Compound & System & Theory & Remark & Result \\
\hline
($\bar{1}$11)-oriented monoclinic ZrO$_2$ after surface hydroxylation (4.5 × 10¹⁴ OH/cm² in bridging sites) & surface Zr atom (bonded to 6 O, and to N of the adsorbate; 1.5 Å below the adsorbate-free surface's top heavy atom) beside the adsorbed product of the step O-Zr(C5H5)(NMe2)2* → O-ZrH(C5H5)(NMe2)* + MeN=CH2 (earlier: ZrCp(NMe2)3 binds at O-H and loses NMe2 as HNMe2), adsorbed at a surface density of 0.75 × 10¹⁴ per cm² & PBEsol ΔSCF on r2SCAN+rVV10 geometries & its lab check passed, but had no case like this; the product may have lower forms; less sure for a transition metal in a compound & XPS chemical shift of Zr 3d5/2 from the substrate component -0.07 eV \\
bare Cu(111) & Zr atom (bonded to 4 N, and to Cu of the surface) of intact adsorbed Zr(NMe2)4, coverage 0.67 per nm² & PBEsol ΔSCF on r2SCAN+rVV10 geometries & not checked against measurements; less sure for a transition metal in a compound & core-level Zr 3d5/2 binding-energy shift (relative to Zr bonded to 4 N in gaseous Zr(NMe2)4, after adding the adsorbate-free surface's work function) 0.09 eV \\
pristine MgO (100) facet & Zr atom (bonded to 4 N, and to O of the surface) of intact adsorbed Zr(NMe2)4, adsorbed at a surface density of 0.71 × 10¹⁴ per cm² & HSE06 ΔSCF on r2SCAN+rVV10 geometries & not checked against measurements; less sure for a transition metal in a compound & Zr 3d5/2 CLS relative to Zr bonded to 4 N in gaseous TDMAZ -0.13 eV \\
adsorbate-free Ru (0001) facet & Zr atom (bonded to H, 3 N and C, and to 2 Ru of the surface) of intact adsorbed ZrCp(NMe2)3, adsorbed at a surface density of 0.99 × 10¹⁴ per cm² & RPBE ΔSCF on r2SCAN+rVV10 geometries & not checked against measurements; partly dissociated, with a bond stretched by over 18%; less sure for a transition metal in a compound & core-level Zr 3d5/2 binding-energy shift (relative to Zr bonded to 3 N and 5 C in gaseous ZrCp(NMe2)3, after adding the adsorbate-free surface's work function) -0.56 eV \\
adsorbate-free cubic-phase TaN(100) with structural distortion & Zr atom (bonded to 4 Cl, and to N and 2 Ta of the surface) of intact adsorbed ZrCl4, adsorbed at a surface density of 0.65 × 10¹⁴ per cm² & r2SCAN ΔSCF on r2SCAN+rVV10 geometries & not checked against measurements; the thin slab distorts; the surface is metastable, as it has a lower form; the slab is probably too thin, so it may be 0.4 eV off; less sure for a transition metal in a compound & XPS chemical shift of Zr 3d5/2 vs. Zr bonded to 4 Cl in ZrCl$_4$(g) (adsorbate-free surface work function added) -6.10 eV; zirconium 3d5/2 chemical shift (initial-state part, relative to zirconium bonded to 4 Cl in ZrCl$_4$ vapour, after adding the work function of the surface without adsorbates) -2.59 eV; final-state (FS) term of the Zr 3d5/2 CLS (ref. Zr bound to 4 Cl in ZrCl$_4$ gas, adsorbate-free surface WF added) -3.51 eV \\
dried amorphous SiO2, with strained, exposed Si and 1.4 free OH per nm² & Zr atom (bonded to 3 N and 5 C, and to O of the surface) of intact adsorbed ZrCp(NMe2)3, coverage 0.69 per nm² & r2SCAN ΔSCF on r2SCAN+rVV10 geometries & not checked against measurements; one small patch, and a learned potential made the glass; the surface is metastable, as it has a lower form; partly dissociated, with a bond stretched by over 18%; at best metastable, as a reacted form is lower; less sure for a transition metal in a compound & Zr 3d5/2 CLS relative to gas-phase ZrCp(NMe2)3 reference (Zr bonded to 3 N and 5 C) 2.07 eV; initial-state part of the Zr 3d5/2 shift (relative to Zr bonded to 3 N and 5 C in gaseous ZrCp(NMe2)3) 2.75 eV; final-state (screening) part of the Zr 3d5/2 shift (relative to Zr bonded to 3 N and 5 C in gaseous ZrCp(NMe2)3) -0.68 eV \\
amorphous InGaZnO4 with 6.9 OH per nm² & Zr atom (in C7H12NOZr; bonded to O, N and 5 C, and to 2 O of the surface) of the adsorbed product of the step O-Zr(C5H5)(NMe2)2* + H2O → O-Zr(C5H5)(NMe2)(OH)* + HNMe2 (earlier: ZrCp(NMe2)3 binds at O-H and loses NMe2 as HNMe2), coverage 0.86 per nm² & PBEsol ΔSCF on r2SCAN+rVV10 geometries & not checked against measurements; one small patch, and a learned potential made the glass; the surface is metastable, as it has a lower form; the product may have lower forms; less sure for a transition metal in a compound & Zr 3d5/2 CLS relative to gas-phase ZrCp(NMe2)3 reference (Zr bonded to 3 N and 5 C) 0.47 eV \\
Si(100)-(2×1) with two F atoms per dimer, one at each end & Zr atom (bonded to 4 N, and to F of the surface) of intact adsorbed Zr(NMe2)4, adsorbed at a surface density of 0.85 × 10¹⁴ per cm² & r2SCAN ΔSCF on r2SCAN+rVV10 geometries & not checked against measurements; at best metastable, as a reacted form is lower; less sure for a transition metal in a compound & Zr 3d5/2 CLS relative to Zr bonded to 4 N in gaseous TDMAZ 1.23 eV; initial-state part of the Zr 3d5/2 shift (relative to Zr bonded to 4 N in gaseous Zr(NMe2)4) 2.24 eV; final-state (screening) part of the Zr 3d5/2 shift (relative to Zr bonded to 4 N in gaseous Zr(NMe2)4) -1.01 eV \\
amorphous Si2N2O with 1.7 NH2, 3.4 OH and 3.4 NH per nm² & Zr atom (bonded to 4 Cl, and to 2 N of the surface) of intact adsorbed ZrCl4, coverage 0.85 per nm² & HSE06 ΔSCF on r2SCAN+rVV10 geometries & not checked against measurements; one small patch, and a learned potential made the glass; the surface is metastable, as it has a lower form; less sure for a transition metal in a compound & Zr 3d5/2 binding energy shift relative to Zr bonded to 4 Cl in gas-phase ZrCl$_4$ -1.92 eV \\
β-Si$_3$N$_4$ (0001) facet functionalized with OH at 6.0/nm² and NH at 6.0/nm² & Zr atom (in C11H24N3Zr; bonded to 3 N and 5 C, and to O of the surface) of reacted ZrCp(NMe2)3 (turned into C11H24N3Zr (with H from the slab, on O)), adsorbed at a surface density of 0.67 × 10¹⁴ per cm² & PBEsol ΔSCF on r2SCAN+rVV10 geometries & not checked against measurements; the surface is metastable, as it has a lower form; other products may be lower; less sure for a transition metal in a compound & Zr 3d5/2 CLS relative to gas-phase ZrCp(NMe2)3 reference (Zr bonded to 3 N and 5 C) 0.58 eV \\